1. zincblende GaAs, complex formed by the hydrogen interstitial and silicon on the arsenic site, lowest-energy configuration for each charge state: HSE06 (remark: it may have changed its form) ΔEf at -2% biaxial strain in the (001) plane, lowest-energy defect orientation, q = 0 88 meV
2. the aqueous cleavage of the Si-H bond of SiH(CH3)2-H (a cluster model of hydrogen-rich SiC or SiCO) by HF2⁻, 3 further explicit waters, etchant at 1 mol/L, direct path with no adduct: ωB97M-V/C-PCM//B3LYP-D4 (remark: this method missed its lab check) ΔG‡ at 25 °C (maximum rise in G from the reactants or any prior minimum) 95.4 kJ mol⁻¹, log₁₀(k_TST/s⁻¹) per bond (25 °C, [etchant] = 1 M) -3.9
3. amorphous oxide of In and Ga in the atomic ratio 2:1, In atom (bonded to 6 O; 3.59 Å from the defect) at an O vacancy (charge 0; the missing O was bonded to 2 In and 1 Ga; nearest metals Ga at 1.6 Å, In at 1.9 Å, In at 2.6 Å, Ga at 3.1 Å and In at 3.6 Å): HSE06 on r²SCAN geometries (remark: such values missed their lab check, which had only other elements; a learned potential made the glass) ¹¹⁵In nuclear quadrupole coupling constant (C_Q) 294 MHz
4. interstitial Mo in amorphous TeO₂, εF = Eg/2, referenced to the VBM: HSE06 on r²SCAN geometries (remark: not checked against measurements; a learned potential made the glass; no lower charge was tried) ground-state charge state 3 e
5. α-cristobalite SiO₂(101) with a single-silanol density of 4.9 nm⁻², band of the O-H stretch of hydrogen-bonded OH bonded to Si (the lower in wavenumber of 2 such; one mode per cell) at the reacting site after the step O-Ru(EtCp)* + N2H4 → O-Ru(NHNH2)* + EtCpH (earlier: Ru(EtCp)(dmpd) binds at O-H and loses dmpd as Hdmpd; dmpd = 2,4-dimethylpentadienyl), cell area 1.6 nm²: rev-vdW-DF2 (remark: not checked against measurements; the product may have lower forms) IR band intensity per simulation cell (electric field along the surface normal) 520 km/mol
6. single Au adatom on monolayer MoTe₂: PBEsol (remark: the same calculation in r2SCAN+rVV10 missed its lab check on metal adatoms) adsorption energy relative to the free atom (negative = bound) -1.488 eV
7. clean (001) surface of germanium with 2×1 periodicity, reaction PH2C(CH3)3(g) → PHC(CH3)3* + H* (dissociative adsorption) at neighbouring atoms of two dimers in one row (bare Ge and bare Ge), 2.56 nm² surface cell: transition-state theory on r²SCAN+rVV10 (remark: this method missed its lab check on barriers) log10 of the rate constant in s⁻¹ from the adsorbed state at 300 °C 6.4, log10 of the rate constant in s⁻¹ from the adsorbed state at 400 °C 7.4, log10 of the rate constant in s⁻¹ from the adsorbed state at 500 °C 8.1
8. H_i in the interfacial region of Al₂O₃ on Ge(001), 7.0 Å into the Ge from interface 2, the lower (001) face of Ge against Al2O3, bonded to 2 Ge at charge +1, bonded to 1 Ge at charge -1, Fermi level at the VBM of Ge, against H2 molecules: HISS (remark: one site in one model; not checked against measurements) E_form(q = +1) 1.16 eV, E_form(q = 0) 1.91 eV, E_form(q = -1) 2.25 eV